First-principles data

DFT (PBEsol) run on MgY4Ag5 in #123, neutral vacant silver site (site 3 of 3), 40-atom cell finished: density of states within about 0.4 eV of the Fermi level = 0.782 states/eV per atom
MACE-MPA-0+D3(BJ) (machine-learned potential) run on Cs3SnPSe7 in P-1, neutral Se vacancy (site 4 of 7), 24-atom cell, from the pure elements finished: formation energy = 0.64 eV
hybrid DFT (HSE06) run on Mo5S7SeTe2, I substituting for Te (site 2 of 2) in a sheet, 16.7% I (remark: doubtful) finished: theoretical widest gap near the Fermi level = 0.844 eV
mBEEF run on RuPdO4 in #65, (100)-oriented surface, 9.5 Å film (remark: doubtful: it includes the strain energy of another functional's geometry) finished: surface energy = 1.29 J/m2
DFT (LDA) run on Mn2Ge in #194, (10-10)-oriented surface, 14.2 Å film finished: density of states within about 0.2 eV of the Fermi level = 1.143 states/eV per atom, spin polarisation near the Fermi level = -7.25 %, largest spin moment on one atom = 3.196 μB
optB88-vdW run on Sb2AsS2 in C2/m finished: theoretical gap between filled and empty levels = 0.168 eV
hybrid DFT (HSE06) run on Mg2Sc2Zr, film with its surfaces parallel to the (001) planes, about 11 Å thick (on the ordered crystal's own axes), with Hg for the outermost Mg finished: theoretical band gap = 0.00 eV
DFT (r2SCAN) run on Sr6SeTe5 in C2/m (remark: doubtful) finished: mean electron effective mass = 0.36 m_e